Calculated properties

Crystal; Symmetry; Method; Result
Hf2Pd9In; P4/mmm; r²SCAN; "unscreened Drude plasma frequency ħω_p 3.13 eV; lowest of the three principal unscreened plasma energies 2.83 eV; opaque-surface solar absorptance α_sol 44 %; light transmittance τ_v of a 10 nm layer 11 %; width of the hyperbolic region 0.00 eV; average imaginary part of the interband relative permittivity (800–2500 nm) 18"
YAlGe2; I4/mmm; r²SCAN; formation energy from the elements -0.49 eV atom⁻¹
KLiCrSe3; P21/m; HSE; computed band gap 0.00 eV
Hf2Ir3Zn2; C2/m; r²SCAN; "average net Bader charge per Hf atom 1.82 e; average net Bader charge per Ir atom -1.36 e; average net Bader charge per Zn atom 0.22 e"